orthorhombic CaMg2CdTe3Se in Immm
functional: rMS-RPBEl
remark: doubtful: the cell and its end members may not have kept one structure
energy of mixing ΔE_mix (reference states: CaMg2CdSe4 and CaMg2CdTe4, both in space group I4/mmm): 7.927 meV atom⁻¹